First-principles data

titanium tantalum chromium carbide (Ti$_4$TaCrC$_4$) [P3m1]
functional: PBEsol+DMFT
calculated band gap E$_g$: 0.00 eV

SrBa$_3$Ge$_2$O$_6$ [P$\bar{3}$m1], under biaxial strain of -1% in the (10$\bar{1}$0) plane
functional: HSE06 hybrid DFT
calculated band gap E$_g$: 3.17 eV

HfCoSi [R-3m]
functional: r2SCAN meta-GGA
calculated band gap E$_g$: 0.00 eV

rhombohedral silver antimony telluride
functional: sX-LDA
calculated band gap E$_g$: 0.00 eV
experiment: AgSbTe2 (Fm-3m): band gap = 0.01 eV (very narrow gap, indirect)

indium(III) sulfide (In$_2$S$_3$) [R$\bar{3}$c], +3.6% shear deformation between [11$\bar{2}$0] and [1$\bar{1}$00]
functional: GLLB-SC
calculated band gap E$_g$: 1.55 eV
experiment: unstrained In2S3 (β, I41/amd): band gap = 2.0 eV (direct)

magnesium cadmium zinc sulfide (MgCd$_6$ZnS$_8$) [P$\bar{4}$2m]
functional: evGW0@r²SCAN
calculated band gap E$_g$: 2.66 eV

C$_4$H$_8$Cl$_2$N$_8$Zn [P2$_1$/c], external pressure of 1.5 GPa
functional: r²SCAN+D3(BJ)
calculated band gap E$_g$: 4.88 eV

Ti-Fe-Co compound Ti$_{12}$FeCo$_3$ [C2/m], under biaxial strain of -2% in the (001) plane
functional: r2SCAN meta-GGA
calculated band gap E$_g$: 0.00 eV